Calculations on the reaction cyclo[C(CHCH2)CH(O)CHCHCHCH]* + O* → cyclo[C(CHCH)CH(O)CHCHCHCH]* + OH* on Ru(10-15) with harmonic transition-state theory on optB88-vdW//rev-vdW-DF2 (remark: the same calculation in rev-vdW-DF2 missed its lab check on barriers) yield a log10 of the forward rate coefficient in s⁻¹ per surface site at 200 °C, for unit coverages of the reactants of -4.8, a log10 of the forward rate coefficient in s⁻¹ per surface site at 300 °C, for unit coverages of the reactants of -1.8, a log10 of the forward rate coefficient in s⁻¹ per surface site at 400 °C, for unit coverages of the reactants of 0.4 and a log10 kb (s⁻¹ per site, unit coverages) at 300 °C of 1.7.

Calculations on the reaction Mo(OH)Cl4* + H* → MoCl4* + H2O* on Mo(110) with harmonic transition-state theory on r2SCAN+rVV10//rev-vdW-DF2 (remark: the same calculation in rev-vdW-DF2 missed its lab check on barriers; only an estimate, as no saddle converged) yield a log10 of the forward rate coefficient in s⁻¹ per surface site at 200 °C, for unit coverages of the reactants of 5.2, a log10 of the forward rate coefficient in s⁻¹ per surface site at 300 °C, for unit coverages of the reactants of 6.9, a log10 of the forward rate coefficient in s⁻¹ per surface site at 400 °C, for unit coverages of the reactants of 8.0 and a log10 kb (s⁻¹ per site, unit coverages) at 300 °C of 10.2.